Crystal, Space group, System, Method, Remark, Seebeck coefficient at 600 K (doping 1e+18 per cm³) [μV/K], Seebeck coefficient at 600 K (doping 1e+19 per cm³) [μV/K]
Cd2Sn2AsP3, C2, free carriers (electrons), r2SCAN with spin–orbit coupling, "The undoped crystal's own electrons and holes change the coefficient by 10 μV/K or more up to 10¹⁸ per cm³ at 900 K, and the second set's often at heavier doping and lower temperature too. Those values hang on the gap, and on giving electrons and holes the same relaxation time. r2SCAN usually makes a gap too narrow. HSE06 gives these bands a gap of 0.99 eV", -241, -96